Computed values

Within r²SCAN+rVV10, N₂TeSe₂ in C2/m is found to have a mean Bader charge (N) of -0.01 e, a mean Bader charge (Te) of 0.91 e and a mean Bader charge (Se) of -0.44 e.
InRh₂Si in Cmcm was studied in r2SCAN, where its mean Bader charge (Rh) equals -0.78 e, its mean Bader charge (In) equals 0.69 e and its mean Bader charge (Si) equals 0.86 e.
TiHf₃C₂Sb₂ in P3m1 was studied in r2SCAN, where its mean Bader charge (Hf) equals 1.68 e, its mean Bader charge (Ti) equals 1.51 e, its mean Bader charge (C) equals -2.23 e and its mean Bader charge (Sb) equals -1.05 e.
Cs3Ba2CeO6 in C2/m was studied in r2SCAN, where its mean Bader charge (Cs) equals 0.80 e, its mean Bader charge (Ba) equals 1.53 e, its mean Bader charge (Ce) equals 2.27 e and its mean Bader charge (O) equals -1.29 e.